Computed values

## Sn3CGe2 (Cm)
GGA-PBEsol results
ΔHf: 0.45 eV per atom